First-principles data

Task: estimate the LDA result for Ti2Co3Al [P4/mmm] (remark: doubtful).
Answer: formation energy from the elements -0.54 eV per atom

Q: What does MS1 give for Ir2Cr [Cmcm] (remark: doubtful: it includes the strain energy of another functional's geometry)?
A: The formation energy from the elements is -0.13 eV per atom.